{"formula": "Tl3SeCl", "sg": "R3c", "xc": "r2SCAN+rVV10", "heat of formation [eV per atom]": -0.58}
{"formula": "Ta2O5", "sg": "I-4m2, #119", "xc": "DFT-r2SCAN", "heat of formation [eV per atom]": -3.03, "experiment": "Ta2O5 (phase not stated): formation enthalpy = -2100 kJ/mol (298 K)"}
{"formula": "InRhLa", "sg": "P-62m, #189", "xc": "DFT-PBEsol", "heat of formation [eV per atom]": -0.71}
{"formula": "K2SnSe3", "sg": "Cmc21", "xc": "r2SCAN+rVV10", "heat of formation [eV per atom]": -0.99}
{"formula": "CsZnAlS3", "sg": "Amm2", "xc": "DFT-PBEsol", "heat of formation [eV per atom]": -1.12}
{"formula": "Tc2ReTa3", "sg": "Cmmm, #65", "xc": "DFT-r2SCAN", "heat of formation [eV per atom]": -0.56}
{"formula": "Sn6PdCs2", "sg": "P-62m, #189", "xc": "DFT (LDA)", "heat of formation [eV per atom]": -0.26}
{"formula": "ThK2F6", "sg": "P-62m, #189", "xc": "DFT-r2SCAN", "heat of formation [eV per atom]": -3.89}
{"formula": "CoLiSi2", "sg": "Cmcm, #63", "xc": "DFT-PBE", "heat of formation [eV per atom]": -0.37}
{"formula": "TaCuO2F2", "sg": "Cmcm, #63", "xc": "r2SCAN+rVV10", "heat of formation [eV per atom]": -2.57}
{"formula": "CaRhH", "sg": "P4/mmm", "xc": "DFT-r2SCAN", "heat of formation [eV per atom]": -0.53}
{"formula": "Tb3As2S", "sg": "Immm", "xc": "DFT-r2SCAN", "heat of formation [eV per atom]": -2.03}